DFT results

r²SCAN+rVV10 with HSE06 band edges run on cubic RbCl(100)/tetragonal HfO₂(001) interface finished: valence offset (film less substrate) = 0.44 eV, conduction offset (film less substrate) = 0.43 eV
r²SCAN+rVV10 with HSE06 band edges run on cubic CdSe(100)/cubic CuI(100) interface, coincidence cell 2 (remark: not checked against measurements) finished: valence offset (film less substrate) = -1.02 eV, conduction offset (film less substrate) = -2.19 eV
r²SCAN+rVV10 with HSE06 band edges run on F-43m InP(100) on P63/mmc YCuO2(11-20) finished: valence offset (film less substrate) = 1.20 eV, conduction offset (film less substrate) = -1.35 eV
HSE run on cubic Ge(110)/tetragonal Ga₂AsP(100) [zincblende (110)] interface, coincidence cell 3 (remark: this method missed its lab check) finished: valence offset (film less substrate) = 0.77 eV, conduction offset (film less substrate) = -0.28 eV
HSE run on tetragonal InGaSb₂(001) [zincblende (100)]/tetragonal CdSnAs₂(100) interface, coincidence cell 3 (remark: not checked against measurements) finished: valence offset (film less substrate) = 0.57 eV, conduction offset (film less substrate) = 0.50 eV
r²SCAN+rVV10 with HSE06 band edges run on orthorhombic Ca₃VN₃(001)/tetragonal MnO₂(101) interface finished: valence offset (film less substrate) = 0.79 eV, conduction offset (film less substrate) = 0.93 eV
r²SCAN+rVV10 run on cubic GaP(100)/tetragonal ZnGeP₂(100) interface, coincidence cell 3 (remark: not checked against measurements) finished: valence offset (film less substrate) = -0.14 eV, conduction offset (film less substrate) = 0.24 eV
r²SCAN+rVV10 with HSE06 band edges run on Pmc21 AlInN2(100) [wurtzite (11-20)] on Fm-3m Li2Te(111) finished: valence offset (film less substrate) = 0.00 eV, conduction offset (film less substrate) = -0.41 eV